DFT results

| Formula | Symmetry | Functional | V/N [Å³ per atom] |
|---|---|---|---|
| Na3LuBrCl5 | P1 | HISS | 27.0 |
| monoclinic ReVSb<sub>4</sub> | Cm, monoclinic | HSE06 | 20.3 |
| hexagonal GaInBP<sub>3</sub> | P6<sub>3</sub>mc, hexagonal | r²SCAN | 19.0 |
| Mg6SeS5 | P-62m | r2SCAN+D4 | 18.0 |
| monoclinic Hg<sub>3</sub>PbTeSe<sub>3</sub> | Cm, monoclinic | PBEsol | 29.7 |
| Be2Cd3Se5 | R3m | MACE-MPA-0 (machine-learned potential) | 24.5 |
| monoclinic ordered Cs<sub>0.75</sub>Rb<sub>1.25</sub>Te | Pm, monoclinic | r²SCAN | 49.6 |
| MgCd3Te4 | P-43m | optB86b-vdW | 34.8 |